With optB88-vdW on rev-vdW-DF2 geometries, we obtain for an ordered monolayer of the alkyne C6H10 (R-C≡CH → RCC* + ½ H2, R = butyl) on unmodified cobalt (0001) (molecular coverage 5.44 nm⁻², 2 per periodic cell) (remark: this kind of calculation missed its lab check; such changes were mostly too negative; noisy by about 0.05 eV) a change in work function on coating of -1.37 eV.

With LAK on r²SCAN geometries, we obtain for an O atom (bonded to 1 In and 2 Ga at 1.81 to 2.16 Å) in amorphous In-Ga-Zn-O (In:Ga:Zn = 2:3:1) (defect-free, melt-quenched sample 2) (remark: such values missed their lab check; a learned potential made the glass) a quadrupole coupling C_Q of ¹⁷O of 3.85 MHz.

Calculations on a Ga atom (bonded to 5 O; 3.19 Å from the defect) at interstitial H (charge +1; as a hydroxyl; nearest metals Ga at 2.5 Å, Ga at 2.6 Å, Ga at 2.6 Å, Ga at 3.2 Å and Ga at 3.3 Å) in amorphous form of Ga2O3 with HSE06 on r²SCAN geometries (remark: such values missed their lab check; a learned potential made the glass) yield a quadrupole coupling C_Q of ⁷¹Ga of -13.5 MHz.

With DFT-PBEsol, we obtain for Cu self-diffusion along the Σ9 (111)/(-1-15)[1-10] asymmetric tilt grain boundary in fcc Cu (remark: the same calculation in r2SCAN missed its lab check; may depend on the cell's width) an activation energy in the easiest direction minus the bulk's of -0.95 eV.

With r²SCAN+rVV10, we obtain for the etch step F(g) → F (on the site's own Ge), with the surface's Si-Si and Ge-F parted (the first reaction of F• near the Ge-Si back bond of (*Si)GeF3; once the site has reacted with 2 F2; Ge in place of the reacting Si atom) on Si(100)-(2×1), with one F on each dimer atom (1.18 nm² cell) (remark: not checked against measurements) a reaction energy (from the separated reactants to the product) of -3.63 eV.

With ωB97M(2)//PBE0-D3(BJ), we obtain for the gas-phase reaction AsH2Br → AsH + HBr (remark: not checked against measurements) a reaction enthalpy at 298 K of 186.4 kJ/mol.

With r²SCAN + transition-state theory, we obtain for interstitial H in amorphous In-Zn oxide (In:Zn = 1:5) (150-atom sample no. 1) (remark: a learned potential made the glass; the activation energy is too high, to judge by measurements) a log10 of the defect's diffusivity in cm²/s (charge +1, at 100 °C) of -16.7, a log10 of the defect's diffusivity in cm²/s (charge +1, at 200 °C) of -13.4, a log10 of the defect's diffusivity in cm²/s (charge +1, at 300 °C) of -11.2 and a log10 of the defect's diffusivity in cm²/s (charge +1, at 400 °C) of -9.7.

With DFT (r2SCAN), we obtain for an O atom (bonded to 4 Zn; 3.15 Å from the defect) at an O vacancy holding two H (charge +2; as one H on metal and a hydroxyl; the missing O was bonded to 1 Ga and 2 Zn; nearest metals Ga at 1.8 Å, Zn at 1.9 Å, Zn at 2.9 Å, Ga at 3.3 Å and Zn at 3.4 Å) in amorphous In-Ga-Zn oxide (In:Ga:Zn = 1:1:4) (remark: not checked against measurements; a learned potential made the glass; without the cell's charged background, about 0.2 eV higher per unit of positive charge; with the core hole its sign may differ) an initial-state O 1s binding-energy shift (relative to its element's mean in the defect-free film) of -0.17 eV and an initial-state O 1s binding-energy shift (relative to the same atom without the defect) of 0.16 eV.

Calculations on gaseous WF (name: tungsten monofluoride) with B2GP-PLYP-D3(BJ)//ωB97X-D3(BJ) yield an electronic energy of the quartet relative to the sextet of 0.35 eV.

With DD-PBE0 on HSE06 geometries, we obtain for the As_Si–P_Si pair in α-quartz silicon dioxide (charge +1, spin 1/2, about C1 symmetry, nucleus: As with 4 O at 1.72 to 2.01 Å, part of the defect and with the most spin) (remark: this charge is never the stable one) a quadrupole coupling eQVzz/h of ⁷⁵As of -112 MHz and a net spin on the atom (in its Voronoi cell) of 0.399 electrons.

With RPBE//rev-vdW-DF2, we obtain for the surface reaction CH2CCH2_ads → CH2CCH_ads + H_ads on single-crystal Ru(10-11) an activation barrier from the adsorbed reactant of 0.15 eV and an energy of the transition state relative to the gas-phase reactant of -1.54 eV.

Calculations on the short-circuited IrO2(100)/Pca2_1-Hf0.5Zr0.5O2(001)/IrO2(100) heterostructure with each electrode terminated by its O plane (8 cation planes thick, ordered alloy, rutile IrO2 strained to fit the film, abrupt single-domain model, polarization counted from cubic fluorite, polarized from bottom to top, with one O moved from the film's outermost layer into the electrode at the top interface, one per 79 Å², neutral cell) with LDA on r²SCAN+rVV10 geometries (remark: not checked against measurements; an electrode reconstructed; an unfinished lab check has two electrodes in the wrong order; the film became distorted at an interface) yield an energy to move that O into the electrode of 5.35 eV.

Calculations on the aqueous cleavage of the Ge-O bond of GeF3-OGe(OH)3 (a cluster model of GeO2) by HCl (3 further explicit waters, etchant at 1 mol/L, its parts already together, associative path) with ωB97M-V/C-PCM//B3LYP-D4 (remark: this method missed its lab check; in ωB97M-V/SMD it lies below a neighboring minimum, so is no barrier from that side) yield a Gibbs energy of the third transition state relative to the separated reactants (H transfer, 25 °C) of -33.9 kJ/mol.

With DFT (r2SCAN), we obtain for a Hf atom (bonded to 7 O at 1.98 to 2.62 Å; 3.5 Å into the amorphous HfO2 from the electrode's outer plane) in a stack of amorphous HfO2 between TaN(001) electrodes (remark: one small model of the interface) a Bader charge of Hf (ground state) of 2.71 e and a gain of electrons on the atom with a core hole (in the bands within about 1 eV of the Fermi level) of 0.60.

With HSE06 on r²SCAN geometries, we obtain for F-43m InP with [Mg_In] = 1.2×10²¹ cm⁻³ (6.25% of In sites) (periodically repeated neutral impurity, at the pure host's r2SCAN+rVV10 lattice constants, SOC not included) (remark: not checked against measurements) a Fermi level below the valence band edge (undoped host with as many holes in jellium) of 0.289 eV.

Calculations on the gas-phase dissociative ionization e⁻ + CHCl2I → CCl2I⁺ + H + 2 e⁻ with ωB97M-V//ωB97X-D3(BJ) yield a thermochemical threshold energy at 0 K of 11.70 eV.